Simulation summary

## rearranged OH-terminated amorphous SiO2 after adsorption of 1.4 HCl/nm², reaction HCl(g) → HCl(surface, split or whole), 1.45 nm² supercell
(RPA+rSE)@PBEsol//r²SCAN+rVV10 results
remark: not checked against measurements; a rebuilt layer, which a real surface needn't reach; one patch of a glass that a learned potential made
mean reaction energy between zero coverage and this coverage: -0.58 eV

## amorphous InGaZnO4 of low density (5.24 g/cm³), O atom (bonded to 2 In and 1 Ga; 3.45 Å from the defect) at interstitial H (charge -1; as H on metal; nearest metals Zn at 1.8 Å, In at 1.9 Å, Zn at 2.7 Å, Ga at 2.7 Å and In at 2.8 Å)
r2SCAN results
remark: such values missed their lab check; a learned potential made the glass; usually not the lowest form at this charge; includes a lasting rearrangement of the glass
¹⁷O quadrupolar coupling constant C_Q: 5.48 MHz
electric field gradient asymmetry parameter: 0.36

## TiO2 (structure type: anatase), (101) thin film, 0% in-plane biaxial strain, I41/amd, in the ideal anatase cell setting
r²SCAN+rVV10 results
remark: this method missed its lab check; r2SCAN+rVV10 missed a lab check of how strain shifts anatase's soft mode
soft-mode wavenumber along a: 240 cm⁻¹
frequency of the soft mode polarized along b: 240 cm⁻¹
frequency of the soft mode polarized along c: 340 cm⁻¹
soft-mode fraction of the ionic dielectric constant along a: 0.82
soft-mode fraction of the ionic dielectric constant along b: 0.82
ratio of the soft-mode dielectric strength to the ionic permittivity along c: 1

## β-Si3N4(0001) with 6.0 surface NH2 and 6.0 surface NH species per square nanometre, reaction N-Hf(NEtMe)3* + NH3 + NH3 → N-Hf(NH2)(NEtMe)2* + HNEtMe + NH3 (co-reactant's ligand exchange; following N-H* + Hf(NEtMe)4 → N-Hf(NEtMe)3* + HNEtMe; the grafted Hf is bonded to one NH and one NH2 of the surface), 1.50 nm² supercell
ωB97M-V//r²SCAN+rVV10 results
remark: r2SCAN+rVV10 missed its lab check on barriers
activation barrier relative to the adsorbed state: 1.14 eV
ΔE‡ measured from the infinitely separated reactants: 0.31 eV
reverse activation energy from the adsorbed products: 0.73 eV
ΔE‡_overall, largest rise from any state to a subsequent one, desorption step included: 1.24 eV